{"formula": "Cu2SrTe2", "sg": "I4/mmm, No. 139", "xc": "HSE06", "remark": "without LO-TO splitting", "highest phonon wavenumber at q = 0 (without LO–TO splitting) [1/cm]": 138}
{"formula": "Ge5S2Te3", "sg": "Cm", "xc": "r2SCAN", "remark": "without LO-TO splitting", "highest phonon wavenumber at q = 0 (without LO–TO splitting) [1/cm]": 270}
{"formula": "InYTe2", "sg": "Amm2, No. 38", "xc": "PET-MAD-S 1.6 (machine-learned potential)", "remark": "without LO-TO splitting", "highest phonon wavenumber at q = 0 (without LO–TO splitting) [1/cm]": 168}
{"formula": "GaCuZr4C2", "sg": "P-6m2, No. 187", "xc": "PBEsol", "remark": "without LO-TO splitting", "highest phonon wavenumber at q = 0 (without LO–TO splitting) [1/cm]": 554}
{"formula": "PdPtRhSc", "sg": "Pmmm, No. 47", "xc": "HSE06", "remark": "without LO-TO splitting", "highest phonon wavenumber at q = 0 (without LO–TO splitting) [1/cm]": 234}
{"formula": "CuLa2LiO2S2", "sg": "P-4m2, No. 115", "xc": "PBEsol+D3", "remark": "without LO-TO splitting", "highest phonon wavenumber at q = 0 (without LO–TO splitting) [1/cm]": 499}
{"formula": "Mg3BN3", "sg": "P4/mmm", "case": "+3% biaxial strain in the (001) plane", "xc": "vdW-DF-cx", "remark": "without LO-TO splitting", "highest phonon wavenumber at q = 0 (without LO–TO splitting) [1/cm]": 1701}
{"formula": "Cd3Zn3S2Te4", "sg": "P3m1", "xc": "CAM-B3LYP", "remark": "without LO-TO splitting", "highest phonon wavenumber at q = 0 (without LO–TO splitting) [1/cm]": 319}
{"formula": "Mg3SSe2", "sg": "P3m1, No. 156", "xc": "r2SCAN", "remark": "without LO-TO splitting", "highest phonon wavenumber at q = 0 (without LO–TO splitting) [1/cm]": 383}
{"formula": "CuPd2Ga", "sg": "Fm-3m, No. 225", "xc": "HSE06", "remark": "without LO-TO splitting", "highest phonon wavenumber at q = 0 (without LO–TO splitting) [1/cm]": 200}
{"formula": "Sn4Cu", "sg": "Ccce, No. 68", "case": "+2% [010] uniaxial strain", "xc": "PBEsol", "remark": "without LO-TO splitting", "highest phonon wavenumber at q = 0 (without LO–TO splitting) [1/cm]": 153}
{"formula": "VLi2RbO4", "sg": "I-42m, No. 121", "case": "lattice parameters set to KLi2VO4 values", "xc": "r2SCAN", "remark": "without LO-TO splitting", "highest phonon wavenumber at q = 0 (without LO–TO splitting) [1/cm]": 847}
{"formula": "AgRuO4", "sg": "I-4, No. 82", "xc": "r2SCAN", "remark": "doubtful: it relaxed to a cell whose proportions differ from the given one's by over 8%; without LO-TO splitting", "highest phonon wavenumber at q = 0 (without LO–TO splitting) [1/cm]": 820}
{"formula": "ScCd2", "sg": "P6/mmm", "xc": "HSE12s", "remark": "without LO-TO splitting", "highest phonon wavenumber at q = 0 (without LO–TO splitting) [1/cm]": 163}
{"formula": "CuGaZn", "sg": "P4/nmm", "xc": "PET-MAD-S 1.6 (machine-learned potential)", "remark": "without LO-TO splitting", "highest phonon wavenumber at q = 0 (without LO–TO splitting) [1/cm]": 216}
{"formula": "VRbTe3", "sg": "C222_1, No. 20", "xc": "PBEsol", "remark": "without LO-TO splitting", "highest phonon wavenumber at q = 0 (without LO–TO splitting) [1/cm]": 308}
{"formula": "Ta3AsP2", "sg": "P-6m2", "xc": "PBEsol", "remark": "without LO-TO splitting", "highest phonon wavenumber at q = 0 (without LO–TO splitting) [1/cm]": 401}
{"formula": "BiCuSeO", "sg": "P4/nmm", "case": "-1.5% biaxial strain in the (001) plane", "xc": "r2SCAN", "remark": "without LO-TO splitting", "highest phonon wavenumber at q = 0 (without LO–TO splitting) [1/cm]": 440}
{"formula": "AlZnPd2", "sg": "P4/mmm, No. 123", "xc": "PBEsol", "remark": "without LO-TO splitting", "highest phonon wavenumber at q = 0 (without LO–TO splitting) [1/cm]": 298}
{"formula": "Zn5NiO6", "sg": "C2/m", "xc": "r2SCAN", "remark": "without LO-TO splitting", "highest phonon wavenumber at q = 0 (without LO–TO splitting) [1/cm]": 529}
{"formula": "NbVGe4", "sg": "C2/m, No. 12", "xc": "PBEsol", "remark": "without LO-TO splitting", "highest phonon wavenumber at q = 0 (without LO–TO splitting) [1/cm]": 253}
{"formula": "CdLi2I4", "sg": "P-42m, No. 111", "xc": "HSE06", "remark": "without LO-TO splitting", "highest phonon wavenumber at q = 0 (without LO–TO splitting) [1/cm]": 290}
{"formula": "AlGaInN3", "sg": "P6_3mc, No. 186", "xc": "PBEsol", "remark": "without LO-TO splitting", "highest phonon wavenumber at q = 0 (without LO–TO splitting) [1/cm]": 772}
{"formula": "cristobalite-type AlPO4", "sg": "I-4, No. 82", "xc": "r2SCAN", "remark": "without LO-TO splitting", "highest phonon wavenumber at q = 0 (without LO–TO splitting) [1/cm]": 1124}